DFT results

[r2SCAN on HSE06 geometries] m-hafnium oxide, nearest-neighbor Ta_Hf–C_O pair, charge -2, spin 1/2, on the O site with 4 Hf at a mean 2.20 Å, about C1 symmetry, nucleus: Hf with 6 O at 2.06 to 2.27 Å and 1 C at 2.19 Å, 3.42 Å from the atom with the most spin: net spin on the atom (in its Voronoi cell) = 0.025 electrons